Q: What does r2SCAN give for Pb impurity at the Σ9 (221)[1-10] symmetric tilt grain boundary in face-centered cubic Al (areal solute density 1/0.96 nm⁻²) (remark: this method missed its lab check)?
A: The segregation energy from a substitutional site in bulk Al (negative if bound) (most stable site) is -0.76 eV.

Q: What does RPBE give for titanium at the coincidence-site-lattice interface between aluminum (111) and titanium-terminated TiN(111) (area per solute 0.90 nm², supercell with 13:12 surface cells, rotation angle 16.1°, in-plane strains in TiN of -1.7% and -1.7%) (remark: not checked against measurements; an idealized interface, with no sites tried inside the TiN; may depend on the cell's size)?
A: The segregation energy from a substitutional site in bulk Al (negative if bound) (most stable site) is -0.19 eV.